At the r²SCAN+rVV10 level, the Ru/o-Hf0.5Zr0.5O2/Ru stack in short circuit ((111)-oriented Pca2_1 film, (0001)-oriented metal) (6 cation planes thick, ordered alloy, hcp Ru strained to fit the film, abrupt single-domain model, polarization counted from cubic fluorite, with Pt in place of the metal of the electrode's first plane at its top interface, polarized toward the top interface, at the interface that the polarization points toward) (remark: not checked against measurements) shows an areal density of Zr(film)–Pt(electrode) contacts of 13.3 per nm², a d_min(Zr_film–Pt_electrode) of 2.98 Å and an average Zr–Pt contact length (Zr in the film, Pt in the electrode) of 3.30 Å.